compound  system  method  remark  electron affinity χ [eV]
As₂S₃  2D form, uniaxial ΔL/L_0 = -1% along the in-plane direction orthogonal to a shortest lattice vector  DFT-PBEsol  -  3.48
SnO  2D form  RPBE  -  1.91
ZrSe₂  2D form  DFT (LDA)  -  5.40
Sb₂Te₃  2D form, +1.6% uniaxial strain along the shortest lattice vector, other dimensions fixed  DFT-PBEsol  -  4.41
GaTlTe₂  2D form, uniaxial ΔL/L_0 = +0.75% along the in-plane direction orthogonal to a shortest lattice vector  revPBE  doubtful  3.90
TiF3  sheet, +2% biaxial strain in its plane  DFT (r2SCAN)  -  4.86
ordered W₀.₅Mo₀.₅Te₂  2D form  RPBE  -  3.67
CdCaCl₄  2D form  DFT-PBEsol  -  3.87
GaInAl₂TeSe₃  2D form  DFT-PBE  doubtful  3.94
In2TeSe  sheet, +1% biaxial strain in its plane  rSCAN  doubtful  4.40
ScGe₂SbS₅  2D form, under an in-plane biaxial strain of -2%  DFT-PBEsol  doubtful  5.62
Bi₃SbTe₆  2D form, under an in-plane biaxial strain of +3%  PBE+D3(BJ)  doubtful  4.03
CrHg₂O₄  2D form, in the Hg₂MoO₄ lattice  DFT-PBE  doubtful  5.52
ordered W₀.₅Mo₀.₅O₃  2D form, under an in-plane biaxial strain of -1.5%  revTPSS  doubtful  7.14
MgBr2  sheet  HSE06@PBE  -  2.55
HfSSe  sheet  LDA+SOC  -  5.30
W2Te3S  sheet, +1.5% biaxial strain in its plane  DFT (r2SCAN)  doubtful  4.02
Sb2SeTe2  sheet  HSE06@PBE  -  4.21
MoSSe  2D form, uniaxial ΔL/L_0 = +1.5% along the in-plane direction orthogonal to a shortest lattice vector  DFT-PBEsol  doubtful  4.45
BiI3  sheet  hybrid DFT (HSE06)  -  3.94
WS₂  2D form  MS2  -  3.84
GaS  2D form  HSE06@PBE  -  3.44
PtSe₂  2D form, uniaxial ΔL/L_0 = +1.2% along the in-plane direction orthogonal to a shortest lattice vector  hybrid DFT (HSE06)  -  4.22
BiSbSe3  sheet  MS2  doubtful  4.88
ordered HfSe₁.₅S₁.₅  2D form  DFT (r2SCAN)  doubtful  5.22
ordered Mo₀.₅W₀.₅S₂  2D form, under an in-plane biaxial strain of +1.5%  DFT (LDA)  -  4.47
GeBiSbTe₄  2D form  hybrid DFT (HSE06)  doubtful  4.90
Bi₂MnTe₄  2D form, under an in-plane biaxial strain of +1.6%  DFT-PBEsol  -  4.18
TiS₂  2D form  hybrid DFT (HSE06)  -  5.44
SnS2  sheet, +2% uniaxial strain along a shortest lattice vector  r2SCAN+D3(BJ)  -  5.30
HfS₂  2D form  DFT-PBE  -  5.06
ordered W₀.₇₅Mo₀.₂₅S₂  2D form  PW91  -  4.12